Computed values

With HSE, we obtain for a substitutional Au dopant complexed with a substitutional Ge dopant in diamond cubic elemental silicon (N↑ − N↓ equivalent to 2 μB at q = +1 and 3 μB at q = 0) (remark: the spin is unsure; such values missed their lab check) an emission bandwidth at 0 K for electron capture by a center of charge +1 of 0.10 eV and an emission FWHM at 0 K for hole capture in charge state 0 of 0.10 eV.